Simulation summary

When the reaction O-H* + MoO2Cl2 → O-MoO2Cl* + HCl at a full inhibitor layer of butyltrihydroxysilane (bound by Si(nBu)(OH)3 + H* → SiC4H11O2* + H2O; 2.8 per nm²) on amorphous SiO2 with 4.1 OH per nm² (1.45 nm² cell, gas at 10 Pa) is calculated with transition-state theory on rev-vdW-DF2//r²SCAN+rVV10 (remark: not checked against measurements; an unconfirmed saddle; one patch of a glass that a learned potential made; the slab has a lower form; with estimated vibrations), the log10 of the rate constant of the reaction from the adsorbed state in s⁻¹ (400 °C) is 3.1.